Computed values

When InNbO4 (space group P2/c) is calculated with HSE06+D3, the calculated minimum vertical gap between the valence and conduction bands is 5.10 eV, the mass density is 6.38 g/cm³ and the E_hull (compound itself excluded from the hull) is -63 meV/atom.

When RbSbS₃ (space group No. 4) is calculated with DFT-HSE06, the calculated minimum vertical gap between the valence and conduction bands is 2.53 eV.

We ran DFT-HSE06 on Y2ZnS4 (space group Pnma) and found that its calculated minimum vertical gap between the valence and conduction bands is 3.38 eV.

We ran DFT-HSE06 on SrAlSiN₃ (space group No. 4) and found that its calculated minimum vertical gap between the valence and conduction bands is 4.75 eV.

We ran DFT-HSE06 on BaMg2P2 (space group P-3m1) and found that its calculated minimum vertical gap between the valence and conduction bands is 2.49 eV.

When tribarium tungstate (space group No. 225) is calculated with HSEsol, the calculated minimum vertical gap between the valence and conduction bands is 4.14 eV, the mass density is 6.84 g/cm³ and the E_hull (compound itself excluded from the hull) is 118 meV/atom.

We ran DFT-HSE06 on Y₂ScN₃ (space group No. 164) and found that its calculated minimum vertical gap between the valence and conduction bands is 1.63 eV, its calculated band gap with SOC is 0.97 eV, its mass density is 5.45 g/cm³ and its E_hull (compound itself excluded from the hull) is 52 meV/atom.

We ran DFT-HSE06 on SrGd2O4 (space group Pnma) and found that its calculated minimum vertical gap between the valence and conduction bands is 5.07 eV.

When stannite CuZn₂InSe₄ is calculated with DFT-HSE06, the calculated minimum vertical gap between the valence and conduction bands is 1.44 eV, the calculated band gap with SOC is 1.34 eV, the mass density is 5.40 g/cm³ and the E_hull (compound itself excluded from the hull) is 4 meV/atom.

When Cs₂NiCl₅ (space group No. 123) is calculated with r²SCANh, the calculated minimum vertical gap between the valence and conduction bands is 1.64 eV, the calculated band gap with SOC is 1.61 eV, the mass density is 3.20 g/cm³ and the E_hull (compound itself excluded from the hull) is 51 meV/atom.

We ran r²SCAN+U on AgFe₂Mo₃O₁₂ (space group No. 2) and found that its calculated minimum vertical gap between the valence and conduction bands is 0.76 eV.

When ZnSnSbP (space group No. 24) is calculated with DFT-HSE06, the calculated minimum vertical gap between the valence and conduction bands is 0.51 eV.

We ran r²SCAN+rVV10 on CsRbSnS₃ (space group No. 12) and found that its calculated minimum vertical gap between the valence and conduction bands is 2.80 eV.

We ran DFT-HSE06 on Sr3Lu4O9 (space group R3) and found that its calculated minimum vertical gap between the valence and conduction bands is 4.96 eV.

We ran HSEsol on CdAlSbTe (space group R3m) and found that its calculated minimum vertical gap between the valence and conduction bands is 1.71 eV, its calculated band gap with SOC is 1.45 eV, its mass density is 5.18 g/cm³ and its E_hull (compound itself excluded from the hull) is 22 meV/atom.

In experiments on Ca2Si (Pnma), the band gap is 0.9 eV (298 K) and the density is 2.12 g/cm³ (X-ray density). When orthorhombic dicalcium silicide is calculated with HSE06+D3, the calculated minimum vertical gap between the valence and conduction bands is 0.53 eV, the mass density is 2.31 g/cm³ and the E_hull (compound itself excluded from the hull) is -51 meV/atom.

We ran DFT-HSE06 on SnSi₂O₆ (space group No. 15) and found that its calculated minimum vertical gap between the valence and conduction bands is 5.33 eV.

We ran DFT-HSE06 on Ag2GaAlSe2S2 (space group C2) and found that its calculated minimum vertical gap between the valence and conduction bands is 2.28 eV, its mass density is 4.78 g/cm³ and its E_hull (compound itself excluded from the hull) is 25 meV/atom.

We ran DFT-HSE06 on LaIn₃S₆ (space group No. 11) and found that its calculated minimum vertical gap between the valence and conduction bands is 2.05 eV and its calculated band gap with SOC is 2.00 eV.

We ran DFT-HSE06 on Rb₂Zn₅As₄ (space group No. 63) and found that its calculated minimum vertical gap between the valence and conduction bands is 1.43 eV.

When CuIn₂AsS₂ (space group No. 119) is calculated with DFT-HSE06, the calculated minimum vertical gap between the valence and conduction bands is 0.67 eV.

When potassium tetraperoxotantalate (space group No. 121) is calculated with DFT-HSE06, the calculated minimum vertical gap between the valence and conduction bands is 5.55 eV, the mass density is 3.78 g/cm³ and the E_hull (compound itself excluded from the hull) is 117 meV/atom.

In experiments on CaS (Fm-3m), the smallest direct gap is 5.34 eV (NaCl structure, 2 K, at X) and the density is 2.59 g/cm³ (oldhamite, calculated from X-ray cell). We ran DFT-HSE06 on oldhamite (calcium sulfide) and found that its calculated minimum vertical gap between the valence and conduction bands is 4.32 eV, its mass density is 2.59 g/cm³ and its E_hull (compound itself excluded from the hull) is -379 meV/atom.

When cadmium cyanamide (space group No. 166) is calculated with DFT-HSE06, the calculated minimum vertical gap between the valence and conduction bands is 3.68 eV, the mass density is 4.75 g/cm³ and the E_hull (compound itself excluded from the hull) is 99 meV/atom.